DFT results

HSE06 run on Pr3UO7 [Cmcm] (remark: 4f moments left out; the magnetic order is undecided) finished: largest atomic moment = 0.86 μB, magnetisation = 0.07 T, lead of parallel spins over the best other order = 0.0 meV per magnetic atom
r2SCAN run on beta-cristobalite silicon(IV) oxide [Fd3̄m, no. 227] finished: bulk modulus = 157 GPa; vs measured: SiO2 (phase not stated): bulk modulus 38 GPa (silica)
r²SCAN+U run on LiNiNbO₄ [P4₁22, no. 91] finished: net moment = 0.00 μB/atom
r²SCAN+rVV10 run on TaVB4 [P6/mmm] finished: energy of formation = -0.74 eV/atom
r2SCAN run on Ba₂Zr₃RuF₂₀ [P1, no. 1] finished: energy of formation = -3.69 eV/atom
r²SCAN+U run on Ba₁₆ZnSc₇Mo₈O₄₈ [I4mm, no. 107] finished: theoretical band gap = 0.74 eV
r2SCAN run on CuGe₂P₃ [Cc, no. 9] finished: density = 4.37 g/cm³, energy above competing phases = -37 meV/atom, cohesive energy = 3.78 eV/atom; vs measured: CuGe2P3 (phase not stated): density 4.318 g/cm³
HSE06 run on Ca₂(CN₂)F₂ [P3̄m1, no. 164] finished: net moment = 0.00 μB/atom
HSE06 run on Ca₂GaSbO₆ [P2₁/c, no. 14] finished: theoretical least direct gap = 4.40 eV, theoretical band gap with spin-orbit coupling = 4.28 eV
r2SCAN run on LaCuSn [P6₃/mmc, no. 194], (112̄4) surface finished: surface energy = 1.03 J/m2
r2SCAN run on A15 Mo₃Pt, (100) surface finished: work function = 4.46 eV
HSE06 run on Ta₄Nb₇O₂₄(PO₄)F₄ [Cmm2, no. 35] finished: volume = 12.1 Å³/atom
RPBE run on TaReC [P4/nmm, no. 129], (001) surface finished: adsorption energy of H by RPBE = -0.033 eV
r2SCAN run on Au₇CdAl₂ [I4/mmm, no. 139] finished: net moment = 0.00 μB/atom
r²SCAN+rVV10 run on Al₂SiTe [P4̄m2, no. 115] finished: volume = 26.2 Å³/atom
r2SCAN run on GdCrTeO₆ [P3̄1c, no. 163] finished: largest atomic moment = 6.88 μB, magnetisation = 0.00 T, lead of parallel spins over the best other order = -5 meV per magnetic atom